Simulation summary

r2SCAN-D4//ωB97X-D3(BJ) run on the gas-phase dissociative ionization e⁻ + B(OMe)3 → B(OMe)2⁺ + OCH3 + 2 e⁻ (remark: not checked against measurements) finished: thermodynamic energy threshold E_thr at 0 K = 11.59 eV
DFT-PBEsol run on Mo4 cluster adsorbed on monolayer MoSe2, unreacted with the surface (remark: the same calculation in r2SCAN+rVV10 missed its lab check; rests on an intact structure that is metastable against reacting with the surface) finished: energy of the heaped or upright form less the flat-lying form = -0.86 eV
HSE06-D3(BJ)//r2SCAN+rVV10 with a ωB97M-V cluster correction run on (2×1)-reconstructed Si(100) surface with each dimer atom capped by a single F, etch step (*Si)SiF3 + HCl(g) → *SiH + SiClF3(g) (HCl breaking the last Si-Si back bond; once the site has reacted with 2 F2), 1.18 nm² cell (remark: not checked against measurements) finished: adsorption energy E_ads before reaction (negative = exothermic) = -0.13 eV
HSE06 on r2SCAN geometries run on amorphous In-Ga-Zn oxide (In:Ga:Zn = 1:2:1), Ga atom (bonded to 4 O at 1.81 to 1.88 Å), defect-free, quenched sample 2 (remark: such values missed their lab check; a learned potential made the glass) finished: ⁷¹Ga quadrupolar coupling constant C_Q = 17.9 MHz
ωB97X-D3(BJ) run on gaseous Mg(NMe2)(OH)⁺, doublet, cation of: (dimethylamido)(hydroxo)magnesium (remark: a structure keeps a stray imaginary mode) finished: Hirshfeld partial charge on magnesium = 0.92 e, net Hirshfeld charge on the dimethylamide ligand = 0.42 e, Hirshfeld charge of the hydroxo ligand = -0.34 e, unpaired spin population on magnesium from Hirshfeld analysis = 0.03, Hirshfeld α − β electron population of the N(CH₃)₂ fragment = 0.97, Hirshfeld fragment spin population ρ_spin of the hydroxo ligand = 0.00
HSE06 on r2SCAN geometries run on amorphous InGaZnO4, O atom (neighbours Ga at 1.90 Å (which has 3 O), Ga at 1.94 Å (4 O), Zn at 2.12 Å (3 O), In at 2.27 Å (6 O); 2.58 Å from the defect) at an O vacancy holding two H (charge 0; as two H on metals; the missing O was bonded to 2 Ga and 1 Zn; nearest metals Ga at 1.7 Å, Ga at 1.9 Å, Zn at 2.0 Å, Zn at 3.8 Å and In at 3.9 Å) (remark: such values missed their lab check; a learned potential made the glass) finished: ¹⁷O quadrupolar coupling constant C_Q = 4.25 MHz, EFG asymmetry parameter η = 0.79
r2SCAN+rVV10 run on clean GaN(0001)-2×2 with Ga adatoms, reaction GaCH3(g) → GaCH3* (adsorption of a growth species), 1.05 nm² cell (remark: not checked against measurements) finished: energy of adsorption (negative when energetically favourable) = -2.83 eV
PBE0-D3(BJ)//ωB97X-D3(BJ) run on gaseous BN⁺, quartet, cation of: boron mononitride (remark: the doublet is spin-contaminated, so the true gap may differ much) finished: electronic energy difference E(doublet) − E(quartet) = 0.31 eV
BEEF-vdW + harmonic transition-state theory on rescaled rev-vdW-DF2 geometries and vibrations run on migration of the O atom deeper into Cu at its (111) surface, 2.0 O atoms/nm², from its most stable site on the surface to that up to 2.15 Å deep finished: common logarithm of the first-order rate constant (s⁻¹) at 200 °C = -1.4, common logarithm of the first-order rate constant (s⁻¹) at 300 °C = 1.1, common logarithm of the first-order rate constant (s⁻¹) at 400 °C = 2.8
harmonic transition-state theory on r2SCAN+rVV10//rev-vdW-DF2 run on Co(PF3)2* → Co(PF3)* + PF3* on Co/Si-terminated CoSi(100) (remark: the same calculation in rev-vdW-DF2 missed its lab check on barriers; the energy of spin polarization is rev-vdW-DF2's; no saddle, as the path falls straight to the products; the slab's lower magnetic state isn't used) finished: base-10 logarithm of the per-site reverse rate constant in s⁻¹ at 300 °C and unit coverages = 11.2
r2SCAN+rVV10 run on wz-AlN:Zn,Si with 16.7% Zn and 16.7% Si as percentages of all cation sites, (0001) film at 0% biaxial strain, one quasi-random Al32Zn8Si8N48 cell, single domain (remark: this method missed its lab check) finished: d33,eff of a clamped film along the film normal = 3.07 pm/V
r2SCAN ΔSCF on r2SCAN+rVV10 geometries run on a-Al2O3 functionalized with OH at 7.2 groups/nm², Cl atom (bonded to Al; accepting an H bond from O; one of 2 alike) of intact adsorbed AlMeCl2, coverage 0.90 per nm² (remark: its lab check passed, but had no case like this; one small patch, and a learned potential made the glass; the surface is metastable, as it has a lower form) finished: Cl 2p3/2 BE (vs. E_vac of the adsorbate-free surface, one-point calibration to experiment) = 204.37 eV
HSE06 at r2SCAN's lattice run on monoclinic hafnium oxide, substitutional carbon on the oxygen site adjacent to substitutional scandium on the hafnium site, charge +3, at a 3-fold site of O, C1 symmetry finished: interatomic distance d_C–O from the defect C, averaged over 2 adjacent O atoms = 1.320 Å
detailed balance with unit sticking on RPBE//rev-vdW-DF2 run on adsorbed Al(C2H5)2Cl on Al-terminated RuAl(100) (remark: the same calculation in rev-vdW-DF2 missed its lab check on binding energies) finished: log10 k_des (s⁻¹) at 200 °C = 11.4, log10 k_des (s⁻¹) at 300 °C = 12.7, log10 k_des (s⁻¹) at 400 °C = 13.6
CCSD(T)//PBE0-D3(BJ) run on gas-phase reaction SiHMe(OEt)2 + H2O → SiMe(OH)(OEt)2 + H2 finished: ΔH(298 K) of reaction = -109.6 kJ mol⁻¹
PBEsol on rescaled r2SCAN geometries run on purple plague in Fm-3m, cubic, cleavage fracture on (100) planes, fluorite-type structure, with a stepped cut in a cell of 4.25 × 8.49 Å (remark: not checked against measurements) finished: relaxed cleavage energy (sum over both faces, most stable structure found in r2SCAN) = 3.15 J m⁻²
r2SCAN on r2SCAN+rVV10 geometries run on clean Mo(110), C atom (bonded to 3 H and C) of intact adsorbed EtSH, coverage 0.89 per nm² (remark: at best metastable, as a reacted form is lower; the hole is probably overscreened in this small cell; a charge-transfer final state, so the main line may lie higher) finished: final-state Bader charge of C, including the core-hole charge = -1.10 e, Bader electron gain ΔN of the adsorbate in response to core ionization (overestimates the transferred charge) = 0.49
transition-state theory on r2SCAN+rVV10 run on Cu2O(100) with 5.6 bridging OH/nm² (model of native copper oxide), reaction Mo(NtBu)2(NMe2)2 → Mo(NtBu)2(NMe2)* + NMe2* (with further changes of bonds; Mo(NtBu)2(NMe2)2 = bis(tert-butylimido)bis(dimethylamido)molybdenum), 1.43 nm² cell, gas at 10 Pa (remark: this method missed its lab check on sticking probabilities; a lower path may exist; other bonds change too; the product can fall back, so it assumes a further step that takes 1 s; with estimated vibrations) finished: log10 of the site-normalised net rate (s⁻¹) at 150 °C, parallel reactions not considered = -2.4, log10 of the site-normalised net rate (s⁻¹) at 250 °C, parallel reactions not considered = -3.1, log10 of the site-normalised net rate (s⁻¹) at 350 °C, parallel reactions not considered = -4.4, log10 of the site-normalised net rate (s⁻¹) at 450 °C, parallel reactions not considered = -6.4
r2SCAN+rVV10 run on gamma-InSe in R3m, H on Se's site, on the 3a site with 3 In neighbours at a mean 2.65 Å finished: QTAIM charge of the H atom with the defect in the +1 charge state = -0.44 e, QTAIM charge of the H atom with the defect in the -1 charge state = -0.39 e
scalar-relativistic r2SCAN run on isolated neutral Mg–Co diatomic system, lowest electronic state found, positive if the Co end is positive finished: permanent dipole moment (PDM) at R = 0.45 Å = 1.03 D, permanent dipole moment (PDM) at R = 0.5 Å = 0.75 D, permanent dipole moment (PDM) at R = 0.6 Å = 0.53 D, permanent dipole moment (PDM) at R = 0.7 Å = 1.16 D, permanent dipole moment (PDM) at R = 0.8 Å = 2.33 D, permanent dipole moment (PDM) at R = 0.9 Å = 3.07 D
RPBE + harmonic transition-state theory on rescaled r2SCAN geometries and vibrations run on tungsten carbide in P-6m2, hexagonal, oxygen diffusing interstitially, in the fastest direction, along [001] (remark: not checked against measurements; a lower path may have been missed; most of the impurity would be trapped at vacancies, so a measured diffusivity would be lower) finished: log₁₀ D (D in m²/s) at 100 °C = -42.4, log₁₀ D (D in m²/s) at 400 °C = -25.9, log₁₀ D (D in m²/s) at 800 °C = -18.3, effective activation energy of diffusivity, −k_B d(ln D)/d(1/T), at 400 °C = 2.75 eV, log10 D_0 (D_0 in m²/s, T = 400 °C) = -5.3
DFT-HSE06 run on interstitial hydrogen near the interface between amorphous SiO2 and the underlying amorphous InGaZnO4, 1.9 Å into the amorphous InGaZnO4 from interface 2, bonded to 1 O at charge +1, bonded to 1 O at charge -1 (remark: one site in one model; a metastable level; the glass itself may hold the carrier; the H stays a proton, with its electrons on the stack's own atoms; this method missed its lab check) finished: 0/-1 trap level above the valence band edge of amorphous InGaZnO4 = 2.15 eV, E_C − E_t (0/-1, a-InGaZnO4) = 0.47 eV, 0/-1 trap level above the valence band edge of amorphous SiO2 = 3.31 eV, E_C − E_t (0/-1, a-SiO2) = 4.16 eV
ωB97M-V//ωB97X-D3(BJ) run on gas-phase dissociation GeCl3(NHtBu)⁺ → GeCl2(NHtBu) + Cl⁺ (remark: not checked against measurements; the ion is at best metastable) finished: dissociation energy at 0 K = 8.06 eV
scalar-relativistic MP2 run on isolated neutral P–Kr diatomic system, lowest electronic state found, classical scattering by the repulsive part of the potential, by centre-of-mass energy (remark: not checked against measurements) finished: diffusion cross section at 100 eV = 3.98 Å², diffusion cross section at 300 eV = 2.25 Å², diffusion cross section at 1000 eV = 1.08 Å², diffusion cross section at 3000 eV = 0.503 Å²